Calculated properties

Σ3 (112)[1-10] symmetric tilt grain boundary in fluorite CoSi2 with Mn at the Co site, 0.96 solute atoms/nm² by r²SCAN → shortest Mn-Si distance 2.38 Å, Bader charge of the Mn solute 0.07 e, expansion normal to the boundary, relative to the clean one 0.02 Å, magnetic moment of the Mn solute 2.13 μB